Calculated properties

Ta5W4Mo(110) surface (space group #123), film 9.1 angstroms in thickness by BEEF-vdW (remark: doubtful) => electronic DOS in a window of about ±0.2 eV centered on the Fermi energy 0.769 states/eV per atom
Zr2C (space group R-3m), (11-20) surface, 8.3 Å film by DFT-PBEsol => electronic DOS in a window of about ±0.2 eV centered on the Fermi energy 0.862 states/eV per atom
Y4Ag(101) surface (space group #139), film 3.5 angstroms in thickness by WC => electronic DOS in a window of about ±0.2 eV centered on the Fermi energy 2.203 states/eV per atom
RbO8 (space group #12) by DFT-r2SCAN => electronic DOS in a window of about ±0.2 eV centered on the Fermi energy 0.346 states/eV per atom
Co2PtNi2, slab model of the (110) surface, roughly 7 angstroms thick, using the ordered phase's crystallographic axes, outermost platinum atoms replaced by palladium by DFT-PBEsol => electronic DOS in a window of about ±0.2 eV centered on the Fermi energy 1.284 states/eV per atom, spin polarization P close to the Fermi level -64.18 %, maximum site-projected spin moment 1.879 μB
rock-salt thorium monocarbide by rMS-RPBEl => electronic DOS in a window of about ±0.2 eV centered on the Fermi energy 0.445 states/eV per atom, average Fermi velocity 4.136 10⁵ m/s
Ba3Ag4Sn2 (space group C2/m), (010) surface, 4.8 Å film by DFT-r2SCAN => electronic DOS in a window of about ±0.2 eV centered on the Fermi energy 0.572 states/eV per atom
perovskite NaOsO3(100) surface, film 10.7 angstroms in thickness by DFT-PBEsol (remark: doubtful) => electronic DOS in a window of about ±0.2 eV centered on the Fermi energy 0.335 states/eV per atom
CaPtGe(100) surface (space group #44), film 10.8 angstroms in thickness by DFT-r2SCAN => electronic DOS in a window of about ±0.2 eV centered on the Fermi energy 0.383 states/eV per atom
Mn2Hg5(100) surface (space group #127), film 9.7 angstroms in thickness by HSEsol => electronic DOS in a window of about ±0.2 eV centered on the Fermi energy 0.355 states/eV per atom, spin polarization P close to the Fermi level -7.56 %, maximum site-projected spin moment 4.480 μB
Hf5In(10-10) surface (space group #189), film 9.4 angstroms in thickness by DFT-HSE06 => electronic DOS in a window of about ±0.2 eV centered on the Fermi energy 0.719 states/eV per atom
La2Pd2Sn(100) surface (space group #127), film 7.8 angstroms in thickness by DFT-r2SCAN => electronic DOS in a window of about ±0.2 eV centered on the Fermi energy 0.578 states/eV per atom
vanadium aluminum carbide(11-20) surface (space group #160), film 7.2 angstroms in thickness by r²SCAN+D3(BJ)-ATM => electronic DOS in a window of about ±0.2 eV centered on the Fermi energy 0.572 states/eV per atom
lanthanum monosilicide, slab model of the (001) surface, thickness ≈ 12 Å, Sr substituted for the outermost La by DFT-PBEsol => electronic DOS in a window of about ±0.2 eV centered on the Fermi energy 0.824 states/eV per atom
Rh8Ni (space group I4/mmm), (001) surface, 7.5 Å film by DFT-HSE06 => electronic DOS in a window of about ±0.2 eV centered on the Fermi energy 1.212 states/eV per atom
Ta3V2C5, slab model of the (100) surface, slab thickness ca. 9 Å, Miller indices {211} in the underlying cubic lattice, Hf substitution at the outermost Ta positions by DFT-HSE06 => electronic DOS in a window of about ±0.2 eV centered on the Fermi energy 0.353 states/eV per atom